Computed values

| Formula | Space group | System | Method | Remark | Result |
|---|---|---|---|---|---|
| Pb₂ZrTiO₆ | R3m, #160 | S_O, 9b position, fractional coordinates 0.17, 0.83, 0.29, optimal growth conditions for forming the defect | r2SCAN with HSE06 band edges | further charges may be stable | E_form (EF at midgap) 2.36 eV |
| NaNdSe₂ (0001) | R-3m, #166 | outermost layer a half-occupied layer of Na, subsurface Se, from the bulk band edges | r2SCAN+rVV10 | 4f levels left out | E_vac − E_VBM 3.72 eV |
| YRuSi | Pnma, #62 | neutral V_Y, Y-rich limit | r2SCAN meta-GGA | - | defect formation energy (no ionic relaxation) 3.82 eV; net magnetic moment change Δμ 0.0 Bohr magnetons |
| Li₂PdO₂ | Immm, #71 | C_O, at the chemical potential limit most favorable to the defect | r2SCAN with HSE06 band edges | further charges may be stable | E_form (EF at midgap) 5.67 eV |
| scheelite-type YVO₄ (101) | - | outermost layer Y, subsurface O, from the bulk band edges | r2SCAN meta-GGA | - | electron affinity χ 2.95 eV |
| elpasolite Rb₂KFeF₆ (110) | - | outermost layer 2 F, subsurface Rb₂KFeF₂, from the bulk band edges | r2SCAN+U | - | E_vac − E_VBM 7.19 eV |
| Sn2O3 | R-3 | Sn vacancy, site 6c at 0 0 0.11, in the growth that favours it most | r2SCAN+rVV10 with HSE06 band edges | further charges may be stable | energy of formation for net charge -2 with the electron chemical potential at the VBM 5.44 eV |
| Ba4O3 | P-43m | Cl on O's site | r2SCAN+rVV10 with HSE06 band edges | - | E(-/0) - E_VBM 0.29 eV; E_CBM - E(-/0) 0.17 eV |
| Ca₃Ga₂N₄ | C2/c, #15 | Ga_N, 8f site at (0.12, 0.33, 0.02) | r2SCAN with HSE06 band edges | further charges may be stable | unpaired-spin count for q = +4 0.00; unpaired-spin count for q = +2 0.00; unpaired-spin count for q = +1 1; unpaired-spin count for q = 0 2; unpaired-spin count for q = -1 1; unpaired-spin count for q = -2 0.00 |
| Y₂OS₂ | P2₁/c, #14 | V_Y, 4e site (0.08, 0.14, 0.32) | r2SCAN with HSE06 band edges | further charges may be stable | unpaired-spin count for q = +3 0.00; unpaired-spin count for q = +1 0.00; unpaired-spin count for q = -2 1; unpaired-spin count for q = -3 0.00 |
| Ti2In0.75Ga0.25N | P63/mmc | random alloy | r2SCAN meta-GGA | - | average Ti–In nearest-neighbor distance 2.94 Å; average Ti–Ga nearest-neighbor distance 2.90 Å; average first-neighbour In–In interatomic distance 3.06 Å; average In–Ga nearest-neighbor distance 3.03 Å; average first-neighbour Ga–Ga interatomic distance 2.99 Å |
| 3R-MoSe₂ | R3m, #160 | Ta_Mo | r2SCAN+rVV10 with HSE06 band edges | - | E(-/0) - E_VBM 0.08 eV; E_CBM - E(-/0) 1.33 eV |
| orthorhombic YF₃ | Pnma, #62 | interstitial Cu (Cuᵢ) diffusion, q=+2, unpaired electrons: 1 | HSE06 hybrid DFT | - | migration barrier Em in the [0 1 0] direction 1.71 eV |
| Ba₂BiInSe₅ | Cmc2₁, #36 | V_Bi | r2SCAN+rVV10 with HSE06 band edges | further charges may be stable | unpaired-spin count for q = +3 0.00; unpaired-spin count for q = +1 0.00; unpaired-spin count for q = -2 1; unpaired-spin count for q = -3 0.00 |
| Cs2GeCl6 | Fm-3m | interstitial H | r2SCAN+rVV10 with HSE06 band edges | - | zero-phonon line (ZPL) for hole capture at q = 0 2.65 eV; lattice relaxation energy for hole capture by the 0 charge state 1.08 eV; average phonon energy for hole capture in charge state 0 40 meV; HR factor S, lower limit (h⁺ capture, charge state 0) 26.8; classical NMP hole-capture barrier (initial charge state 0) 0.58 eV; PL band maximum ħω_max for radiative capture of a VBM hole in charge state 0 1.58 eV |
| Bi₂NiGaO₆ | R3, #146 | - | r2SCAN meta-GGA | - | V/N 12.1 Å3/atom |